- a-HfO₂ with an OH site density of 6.7 sites/nm², reaction O-H* + Hf(MeCp)2Me2 → O-Hf(MeCp)Me2* + MeCpH (Hf(MeCp)2Me2 = dimethylbis(methylcyclopentadienyl)hafnium) at a full inhibitor layer of butanethiol (bound by BuSH + OH* → C4H9S* + H2O; 3.3 per nm²), less one molecule per cell,, 1.19 nm² surface unit cell, gas-phase pressure of 10 Pa: transition-state theory on r2SCAN+rVV10 (remark: not checked against measurements; an unconfirmed saddle; one patch of a glass that a learned potential made; the separated products may be too high; with estimated vibrations) log10(net TOF / s⁻¹) at 150 °C, without competing reactions -7.8, log10(net TOF / s⁻¹) at 250 °C, without competing reactions -6.8, log10(net TOF / s⁻¹) at 350 °C, without competing reactions -6.1